First-principles data

crystal	symmetry	system	theory	A_iso(¹³C) [MHz]	anisotropic ¹³C HFC A_aniso (A∥ = A_iso + 2A_aniso) [MHz]	site spin magnetisation (Voronoi-cell integration) [electrons]	s-orbital spin population in the atom's PAW sphere [electrons]	l = 1 component of the spin population in the atom's PAW sphere [electrons]
4H-silicon carbide	P63mc, No. 186	complex of Si on the C site and a vacant C site, 4H polytype, charge +1, spin 1/2, on the quasi-cubic site of C and the quasi-cubic site of C, about C1 symmetry, nucleus: C with 4 Si at 1.86 to 1.91 Å, 4.96 Å from the atom with the most spin	HSE06	27.6	4.32	0.042	0.004	0.023